formula; space group; method; remark; result
HfMn3Fe3Ge6; P2; r2SCAN; -; magnetic moment 1.0 μB/atom
ordered InSe0.25S0.75; R3m; r²SCAN+rVV10; doubtful: the cell and its end members may not have kept one structure; energy of mixing ΔE_mix (reference states: InSe and InS, both in space group R3m) 4.764 meV/atom